[HSE06@PBE] monoclinic LiPO₂H₂ [C2/m], two-dimensional crystal, 1L: electron affinity (EA) = 0.68 eV
[PBE] (112̄0) trigonal AlInN₂ surface [P3m1], 5.0 Å thick film: valence band maximum below the vacuum level = 5.12 eV
[PBE] Zn5C2Te [P31m], neutral Te-on-C antisite, under -2% of biaxial strain in the (0001) plane (on the ordered crystal's own axes), 24-atom cell: theoretical energy separation between the highest filled and lowest empty states = 0.000 eV
[PBE] (0 0 1) pyrite CoS₂ surface, 8.1 Å thick film (remark: doubtful: it includes the strain energy of another functional's geometry): γ_surf = 0.59 J/m²
[PBE+D3(BJ)] NaAg2SbS4 [I-42m], (100) surface, 6.1 Å film: electron affinity (EA) = 3.79 eV
[optB88-vdW] (0 0 1) anatase-type ZrO₂ surface [I4₁/amd], 8.0 Å thick film: theoretical band gap E_g = 3.12 eV; vs experimental value: bulk ZrO2 (phase not stated): band gap = 5.7 eV (approximate)
[MACE-MPA-0 (machine-learned potential)] trigonal Al₃Ga₂InP₆ [P31m]: V/N = 21.8 A^3/atom
[LDA] (0001) beta-Ge₃N₄ surface [P6₃/m], 7.8 Å thick film (remark: doubtful: it includes the strain energy of another functional's geometry): γ_surf = 2.33 J/m²
[PET-OMAD-S (machine-learned potential)] monoclinic Ag₆LiKSe₄ [Cm]: formation enthalpy = -0.33 eV atom⁻¹
[PBEsol] ilmenite-type ZnGeO₃ [R3̄]: unit cell dimension a = 4.982 Å, unit-cell parameter c = 13.83 Å; vs experimental value: a = 4.957, c = 13.86 Å (ilmenite type, high-pressure phase)
[vdW-DF-cx] (1 0 0) orthorhombic IrTiO₄ surface [Cmmm], 12.8 Å thick film: γ_surf = 1.68 J/m²
[r2SCAN] zinc-blende AlAs [F-43m]: orientationally averaged electronic relative permittivity ε_r,∞ = 8.219, n_∞ (orientational average) = 2.867, birefringence (n_e − n_o) = 0.000; vs experimental value: electronic permittivity = 8.16 (sphalerite, extrapolated to high frequency), refractive index = 3.1 (at 676.6 nm)
[PET-MAD-S 1.6 (machine-learned potential)] (0 0 1) orthorhombic TiHf₂N₃ surface [Immm], 14.2 Å thick film: γ_surf = 3.00 J/m²
[PBE] (1 1 0) zinc-blende InP surface, 8.4 Å thick film: valence band maximum below the vacuum level = 5.24 eV; vs experimental value: ionisation energy = 5.69 eV (zincblende, (110) face, 300 K, photoemission)
[PET-OMAD-S (machine-learned potential)] AgTaO3 [R-3c], neutral Ag-on-Ta antisite, 30-atom cell, from the pure elements: E_f = 11.42 eV
[PBEsol+D3(BJ)] Cd2As2O7, (110) film, about 11 Å thick: electron affinity (EA) = 5.26 eV
[PW91] trigonal H₂NiO₂ [P3̄m1]: magnetic moment = 0.40 μB per atom
[PBE] CdZnSnO4 [Pmma], Sb substituting for Sn, 1 in 4 (remark: doubtful): ΔE_sub = 0.89 eV
[PBEsol] (1 0 0) tetragonal CuLaOSe surface [P4/nmm], 4.0 Å thick film: electron affinity (EA) = 2.89 eV
[PET-OMat-S (machine-learned potential)] Mn4CoNi3Al4Si4 [P-43m]: V/N = 11.3 A^3/atom
[PBE] (0 0 1) monoclinic Sn₂Ni₃Ag₂ surface [C2/m], 5.1 Å thick film: DOS within ~0.2 eV of E_F = 0.924 states/eV per atom
[PBE+D3(BJ)] TaMoS4 [P-6m2], neutral Mo vacancy, 24-atom cell, from the pure elements: E_f = 6.85 eV
[LDA] tetragonal TiZr₂HfO₈ [P4̄2m]: V/N = 10.4 A^3/atom
[r²SCAN+D3(BJ)] monoclinic WNbS₂Te₂ [Cm], two-dimensional crystal, N = 2 layers: DOS within ~0.2 eV of E_F = 0.580 states/eV per atom